Calculated properties

We ran r²SCAN on brittle cleavage parallel to the (310) crystallographic plane of C (carbon) (space group Fd-3m) (cut within an atomic layer, leaving some of its atoms on each side) (remark: this cut was chosen for its relaxed work, and a flat one may break fewer bonds) and found that its unrelaxed separation energy at an opening displacement of 1.05 Å is 14.192 J m⁻², its unrelaxed separation energy at an opening displacement of 1.4 Å is 16.229 J m⁻², its unrelaxed separation energy at an opening displacement of 1.9 Å is 16.390 J m⁻², its unrelaxed separation energy at an opening displacement of 2.6 Å is 16.387 J m⁻², its unrelaxed separation energy at an opening displacement of 3.6 Å is 16.447 J m⁻² and its ideal work of separation (rigid, fully separated) is 16.999 J m⁻².